DFT results

Zn4SeS3 [P-43m], Sn on Zn's site, an ordered alloy
functional: r2SCAN meta-GGA
minimum Sn–S interatomic distance in charge state +2: 2.41 Å
magnitude of the Sn displacement from its lattice site for defect charge +2: 0.04 Å